We ran RPBE on rescaled r2SCAN geometries on the V_Ta–H complex in hexagonal Ta5N6 (P63/mcm, no. 193) (energetically preferred site on the Ta sublattice) (remark: not checked against measurements; the real crystal is probably full of vacancies, unlike this ideal one; a site further from the vacancy may bind it more) and found that its log10 of the vacancy concentration per host atom required to trap 50% of the H at 100 °C is -5.3, its log10 of the vacancy concentration per host atom required to trap 50% of the H at 400 °C is -3.4 and its log10 of the vacancy concentration per host atom required to trap 50% of the H at 800 °C is -2.6.